According to HSE06 on r²SCAN+rVV10 geometries, a free-standing (011) film of 8 cation layers cut from polar orthorhombic (Pca21) HfO2 (polar axis c, with 3 × (O replaced by NH) on each face per 37 Å² cell) (remark: not checked against measurements; includes the effect of the field from its faces' net charge; rough, as the bare film leaves this phase) has an energy change from the bare film (per O replaced by NH, taking up NH3 and giving off H2O, negative if favorable) of 1.223 eV.
According to LDA on r²SCAN+rVV10 geometries, an unsupported (101) nanosheet comprising 8 cationic layers of orthorhombic Pbcn-ZrO₂ (top and bottom surfaces each with 3 H₂O added per 41 Å², Miller indices of the 5.0 × 5.6 × 5.2 Å cell) (remark: the same calculation in r2SCAN+rVV10 missed its lab check; the Pbcn crystal isn't quite a minimum; rough, as the bare film leaves this phase) has an energy change from the bare film (per H2O taken up, negative if favorable) of -1.372 eV.
According to r²SCAN+rVV10, a polar o-phase (Pca21) Hf₀.₅Zr₀.₅O₂ (001) film with 8 layers of metal ions and vacuum on both sides (spontaneous polarization along c, Hf and Zr on alternating atomic planes, 1 × 2 lateral cell, positive face gains and negative face loses 1 O²⁻ per 53 Å²) (remark: not checked against measurements; rough, as the bare film leaves this phase) has an energy change from the bare film (per pair of charges put on the faces, negative if favorable) of 1.338 eV.
At the PBEsol on r²SCAN+rVV10 geometries level, the 4-cation-layer free-standing (0001) slab of hexagonal wurtzite GaN (P63mc) (2×2 cell, with 1 × (N³⁻ added on the positive face and N³⁻ taken off on the negative face) per 35 Å² cell) (remark: not checked against measurements; unsure, as the film's gap is nearly or fully closed in r2SCAN+rVV10; rough, as the bare film leaves this phase) shows an energy change from the bare film (per pair of charges put on the faces, negative if favorable) of 1.505 eV.